Calculated properties

Within r2SCAN+rVV10, the etch step (*N)2(*NH)SiH + H2O(g) → (*N)2SiH(OH)···*NH2 (H2O adding across the Si-N back bond (to *NH)) on β-Si$_3$N$_4$(0001) surface with 6.0 Si-H and 6.0 NH groups per nm² (cell area 1.50 nm²) is found to have a ZPE correction to the activation energy from the adsorbed state of -0.06 eV, a zero-point vibrational energy (ZPVE) contribution to the transition state energy relative to isolated reactants of 0.02 eV, a zero-point energy correction to the adsorption energy prior to reaction of 0.08 eV and a zero-point vibrational energy (ZPVE) contribution to the reaction energy from isolated reactants to product of 0.17 eV. Within r2SCAN+rVV10, the etch step *AlF + HCl(g) → *AlF-Cl + H (on 1 N), where Cl is shared with Al (HCl splitting its H-Cl bond) on (0001) face of AlN with 0.75 F per topmost Al atom (at a site with one Al that starts bonded to F at 1.67, N at 1.91, N at 1.93 and N at 1.93 Å, 1.00 nm² cell) (remark: the molecule first splits at other atoms; the polar slab has an unscreened field; the saddle covers only a later part of the step) is found to have a ZPE correction to the activation energy from the adsorbed state of -0.09 eV and a zero-point vibrational energy (ZPVE) contribution to the transition state energy relative to isolated reactants of 0.00 eV. The etch step (*O)2SiF2 + HCl(g) → (*O)SiClF2 + *OH (HCl breaking the Si-O back bond; once the site has reacted with 1 HF) on a-SiO$_2$ (4.1 F/nm²) (at the Si atom initially bonded to two F (1.56, 1.57 Å) and two O (1.60, 1.60 Å), 1.60 Å bond cleaved, 1.45 nm² surface cell) was studied in r2SCAN+rVV10 (remark: one patch of a glass that a learned potential made; one site of one small amorphous model; the surface is metastable, as it has a lower form), where its ZPE correction to the activation energy from the adsorbed state equals 0.02 eV, its zero-point vibrational energy (ZPVE) contribution to the transition state energy relative to isolated reactants equals 0.05 eV, its zero-point energy correction to the adsorption energy prior to reaction equals 0.03 eV and its zero-point vibrational energy (ZPVE) contribution to the reaction energy from isolated reactants to product equals 0.11 eV. Within r2SCAN+rVV10, the ligand transfer F* + AlCl(CH3)2 → Cl* + AlF(CH3)2, which hands Cl to the added Zr atom (originally bonded to 6 F; already with 1 Cl in place of as many F) on β-ZrF$_4$(100) with one added ZrF$_4$ unit (1.54 nm² supercell) is found to have a zero-point correction to the activation barrier from the adsorbed state of -0.01 eV, a ZPE correction to E$_{TS}$ (referenced to separated reactants) of 0.05 eV, a ZPE correction to the adsorption energy before reaction of 0.06 eV and a ΔE$_{ZPE}$ for the reaction, from isolated reactants to isolated products of 0.00 eV. Within r2SCAN+rVV10, the reaction SiCl3* → SiCl2* + Cl* (further dissociation; following Si2Cl6 → SiCl3* + SiCl3*; the grafted Si is bonded to no atom of the surface; SiCl3 = trichlorosilyl) on pristine TiN(100) surface (1.16 nm² supercell) (remark: its electronic state is in doubt) is found to have a ΔZPE‡ of -0.03 eV and a ZPE contribution to the reaction energy ΔE of 0.01 eV. Within r2SCAN+rVV10, the reaction O-H* + (O)2Zr(NMe2)2* → (O)3Zr(NMe2)* + HNMe2 (later ligand exchange; following O-H* + Zr(NMe2)4 → O-Zr(NMe2)3* + HNMe2 and then O-H* + O-Zr(NMe2)3* → (O)2Zr(NMe2)2* + HNMe2; the grafted Zr is bonded to three O of the surface) on hydroxylated monoclinic HfO$_2$(001), with 7.6 bridging OH per nm² (cell area 1.06 nm²) is found to have a ΔZPE‡ of -0.12 eV. The reaction H2S → SH* + H* (dissociative adsorption) on pristine GaAs(110) surface (1.35 nm² supercell) was studied in r2SCAN+rVV10, where its zero-point energy correction to the activation energy from the adsorbed state equals -0.09 eV, its zero-point vibrational energy (ZPVE) correction to the TS energy, relative to the separated reactants equals -0.02 eV, its ZPE correction to the adsorption energy of the unreacted adsorbed state equals 0.07 eV and its zero-point correction to ΔE$_{rxn}$, from the separated reactants to the product equals 0.05 eV. Within r2SCAN+rVV10, the etch step (*Ge)(*Si)(*SiH)Ge(OH) + H2O(g) + H2O(g) → (*Si)(*SiH)Ge(OH)2 + *GeH + H2O(g) (H2O breaking the Ge-Ge back bond, with a second H2O as the proton's relay) on Si0.5Ge0.5(100)-(2×1), with one H on each dimer atom (at the Ge that starts bonded to O at 1.81, Si at 2.40, Si at 2.47 and Ge at 2.45 Å, whose 2.45 Å bond breaks, 1.22 nm² cell) (remark: one random arrangement of the alloy) is found to have a ZPE correction to the activation energy from the adsorbed state of -0.15 eV, a zero-point vibrational energy (ZPVE) contribution to the transition state energy relative to isolated reactants of 0.04 eV, a zero-point energy correction to the co-adsorption energy of the two reactant molecules of 0.19 eV and a ZPE(separated products) − ZPE(separated reactants) of 0.01 eV.